* 1L α-In2Se3, at -2% biaxial strain, in a form with sixfold metals and the middle anion moved along a lattice vector, on the polar form's lattice: PBEsol (remark: not checked against measurements) energy relative to the polar form -51.16 meV per 5-atom cell